First-principles data

Q: What does PBEsol give for RaSrSTe (R3m)?
A: The hole mass (harmonic mean over directions) is 0.448 m_e, the shear modulus (Hill average) is 21.69 GPa, the Young's modulus (Hill average) is 54.79 GPa, the elastic constant C11 is 63.26 GPa and the elastic constant C12 is 22.26 GPa.

Task: estimate the HSE06 result for actinium oxide (Ac2O3) (P-3m1) (pressurized to 8 GPa) (remark: without LO-TO splitting).
Answer: highest zone-center phonon 448 cm⁻¹

Task: estimate the r2SCAN result for Fr2KLaI6 (Fm-3m).
Answer: calculated band gap 3.71 eV

Task: estimate the HSE06 result for Pb4CdS3Se2 (I4mm).
Answer: calculated smallest direct gap 1.077 eV

Task: estimate the PBEsol result for HfSnO4 (Pmmm).
Answer: formation energy -2.62 eV per atom

Task: estimate the HISS+SOC result for YPtSn (P63mc).
Answer: density of states within about 0.2 eV of the Fermi level 0.586 states/eV per atom

Q: What does r2SCAN give for BaTeF6 (C2/m) (remark: doubtful)?
A: The hole mass (harmonic mean over directions) is 1.093 m_e.

Q: What does vdW-DF-cx give for TiAuZn2 (Fm-3m)?
A: The density of states within about 0.2 eV of the Fermi level is 0.751 states/eV per atom and the mean Fermi velocity is 2.727 10⁵ m/s.

Q: What does r2SCAN give for Ti2S (P6_3/mmc)?
A: The density is 4.405 g/cm³, the mean distance to the nearest neighbour is 2.467 Å, the lattice constant a is 3.203 Å, the lattice constant c is 10.84 Å and the mean distance from the S site to its 6 nearest neighbours is 2.467 Å.
Experiment gives Ti2S (Pnnm) a density of 4.8 g/cm³.

Task: estimate the HISS result for LuCu4In (F-43m) (ε_biax = +3.6% in the (001) plane).
Answer: density of states within about 0.2 eV of the Fermi level 0.093 states/eV per atom, energy relative to the unstrained cell 21.15 meV/atom and mean in-plane stress, positive in tension 5.836 GPa

Task: estimate the SevenNet-l3i5 (machine-learned potential) result for ordered Hg0.4Zn0.6S (R3m) (uniaxial strain ∥ [11-20]: +2%, transverse dimensions constant).
Answer: energy relative to the unstrained cell 2.298 meV/atom and uniaxial stress, positive in tension 1.587 GPa

Task: estimate the HSE06+BSE result for ordered Rb0.5K0.5Ba0.5Sr0.5I3 (R3).
Answer: refractive index at 589 nm with excitons 1.993